PBE gives rhombohedral PbSnSe2 in R-3m ((10-10) biaxial strain, ε = -2.4%) a lowest optical-branch frequency at the BZ center (negative for an imaginary mode) of -28.00 cm⁻¹.

PBE predicts that PbTe in P63/mmc (-4.5% biaxial strain in the (0001) plane, other dimensions held) has a lowest optical-branch frequency at the BZ center (negative for an imaginary mode) of 48.99 cm⁻¹.

PBEsol predicts that rhombohedral AlBNAs in R3m has a lowest optical-branch frequency at the BZ center (negative for an imaginary mode) of 151.8 cm⁻¹.

PBE predicts that tetragonal ordered Mg0.5Zn0.5O in P-4m2 has a lowest optical-branch frequency at the BZ center (negative for an imaginary mode) of 181.3 cm⁻¹.

LDA gives tetradymite-type Sb2SeTe2 in R-3m (+1.5% biaxial strain in the (0001) plane) a lowest optical-branch frequency at the BZ center (negative for an imaginary mode) of 54.87 cm⁻¹.

PBEsol predicts that VMn2Tl in Fm-3m (remark: doubtful) has a lowest optical-branch frequency at the BZ center (negative for an imaginary mode) of 157.5 cm⁻¹.

When SiO2 (P3221) is measured, the electronic permittivity is 2.4 (α-quartz), the refractive index is 1.553 (quartz, at 589.3 nm, 293 K) and the size of the birefringence is 0.009 (quartz (amethyst), single crystal). PBE gives alpha-quartz silica in P3_221 a lowest optical-branch frequency at the BZ center (negative for an imaginary mode) of 112.3 cm⁻¹, a one-third of the trace of the high-frequency dielectric tensor of 2.418, a direction-averaged n(0) of 1.555 and a double refraction (n_e − n_o) of 0.009.

PBEsol predicts that rhombohedral PtRu in R-3m (+1% (0001) biaxial strain, out-of-plane dimension fixed) has a lowest optical-branch frequency at the BZ center (negative for an imaginary mode) of 119.1 cm⁻¹.